DFT results

Compound	Symmetry	Functional	Remark	Result
RbAlSi	P-6m2	TASK	doubtful	hole mass (harmonic mean over directions) 0.286 m_e
Ta2Nb2AsN3	Pmm2	PBEsol	-	density of states within about 0.2 eV of the Fermi level 0.119 states/eV per atom; shear modulus (Hill average) 182.6 GPa; Young's modulus (Hill average) 451.5 GPa; Poisson's ratio (Hill average) 0.236; longitudinal speed of sound in a polycrystal 6.837 km/s; transverse speed of sound in a polycrystal 4.017 km/s